DFT results

Mg2InGa3O8 [R-3m], +1.6% biaxial strain in the (0001) plane, other dimensions held / MACE-MPA-0 (machine-learned potential) / strain energy E_s 6.342 meV/atom / average in-plane stress (σ_xx + σ_yy)/2 (tensile > 0) 5.416 GPa